DFT results

With DFT (PBEsol), we obtain for Sr2Ca2Sb2Te (I4/mmm) an electron effective mass m* of 0.09 m₀.
Calculations on AlGaO₃ (C2/c) ((001) in-plane biaxial strain of -1.6%) with DFT (PBEsol) yield an electron effective mass m* of 0.33 m₀.
Calculations on ordered Ba₀.₅Ca₀.₅TiO₃ (Amm2) (+3% equibiaxial strain in (010), other strain components zero) with DFT (r2SCAN) yield an electron effective mass m* of 0.95 m₀.
Calculations on Rb₃SeTe₃V (R3m) (in the Rb₃NbSeTe₃ lattice) with TASK yield an electron effective mass m* of 1.72 m₀.
Calculations on BrClH₂O₂PbSr (P3m1) (uniaxial [112̄0] strain of +1.6%, laterally clamped) with MS1 yield an electron effective mass m* of 0.58 m₀.
Calculations on AgAlSc₄Se₈ (P4̄2m) (under uniaxial strain of +1.2% in the [100] direction) with DFT (LDA) (remark: doubtful) yield an electron effective mass m* of 1.92 m₀.
With rVV10, we obtain for silicon diselenide (P3̄m1) ((0001) in-plane biaxial strain of +2.25%) (remark: doubtful: the gap is so narrow that the bands may be inverted) an electron effective mass m* of 0.29 m₀.
With mTASK, we obtain for Ga2S3 (I41md) (+2% uniaxial strain along [001]) an electron effective mass m* of 0.64 m₀.
With DFT (PBEsol), we obtain for Be₃S₅Se₂Zn₄ (R3m) an electron effective mass m* of 0.23 m₀.
Calculations on C₄F₆I₂Te (C2/c) with r²SCAN+D4 yield an electron effective mass m* of 2.58 m₀.
With DFT (r2SCAN), we obtain for Al₃As₆Ga₂In (P3m1) (under uniaxial strain of +0.8% in the [112̄0] direction) an electron effective mass m* of 0.16 m₀.
With r²SCAN+rVV10+SOC, we obtain for C10H22MnN4O16P4 (P-1) (at 2.5 GPa) (remark: doubtful) an electron effective mass m* of 6.67 m₀.
With SCC-DFTB+LJ (tight binding), we obtain for C₁₈H₁₄O₂S₂ (P1̄) (under 1 GPa pressure) (remark: doubtful) an electron effective mass m* of 3.59 m₀.
With PBEsol+SOC, we obtain for Li₂MnSe₄Si (I4̄2m) ((001) in-plane biaxial strain of +2.25%) an electron effective mass m* of 1.74 m₀.
Calculations on In₂MgO₆Si (R3̄) (in the MgY₂SiO₆ lattice) with r²SCAN+rVV10 yield an electron effective mass m* of 0.30 m₀.
Calculations on Br₄CaNa₂ (I4/mmm) with rMS-RPBEl yield an electron effective mass m* of 0.45 m₀.
Calculations on 1T-HfSe2 (P-3m1) (+3% uniaxial strain along [0001]) with DFT (LDA) yield an electron effective mass m* of 0.42 m₀.
Calculations on C₃H₆N₈ (P1̄) (under 1 GPa pressure) with r²SCAN+D3(BJ) (remark: doubtful) yield an electron effective mass m* of 4.24 m₀.
Calculations on Cl₅Ge₂H (P2₁/c) with r²SCAN+D3(BJ) yield an electron effective mass m* of 1.47 m₀.
With optB88-vdW, we obtain for C₂I₄O₂Pt₂ (C2/c) ((001) in-plane biaxial strain of -2.25%) (remark: doubtful) an electron effective mass m* of 2.41 m₀.
With DFT (r2SCAN), we obtain for ordered InAl₀.₅Ga₀.₅Se₃ (P1) an electron effective mass m* of 0.19 m₀.
Calculations on Cd₂Ge₃O₈ (C2/m) (under uniaxial strain of +2.4% in the [100] direction) with DFT (r2SCAN) yield an electron effective mass m* of 0.25 m₀.
With DFT (PBEsol), we obtain for SrTaH7 (P21/m) (at 3 GPa) (remark: doubtful: two programs disagree under PBEsol) an electron effective mass m* of 1.74 m₀.
Calculations on BaHIO (P6₃mc) with DFT (r2SCAN) yield an electron effective mass m* of 0.37 m₀.